First-principles data

formula & space group & case & functional & remark & nearest-neighbor Au–Si distance [Å] & bond-stretching force constant k between Au and its nearest Si neighbor [eV/Å²] & d(Au–Si) for the 2nd–4th nearest Si atoms [Å] & bond-stretching force constant between gold and each of its 2nd to 4th closest silicon atoms [eV/Å²] \\
\hline
4H-silicon carbide & P6_3mc & Au dopant on a C site (Au_{C}), 4H polytype, +1 charge state at the carbon h site & hybrid DFT (HSE06) & from a small supercell, whose images affect the defect strongly & 2.23 & 17.1 & 2.26 & 12.9 \\